First-principles data

Formula & Space group & Case & Functional & Volume per atom [Å³/atom] \\
\hline
orthorhombic Br2 Cs2 Ni3 P2 & Fmm2, orthorhombic & under 2 GPa & DFT (PBEsol) & 23.5 \\